Calculated properties

[r2SCAN meta-GGA] Tl2MnF6 (thallium manganese fluoride) [F-43m]: D_calc = 6.23 g/cm^3, energy of cohesion = 3.71 eV atom⁻¹
[r2SCAN meta-GGA] TlYbZnCl7 [P-1]: cell volume per atom = 29.6 Å3/atom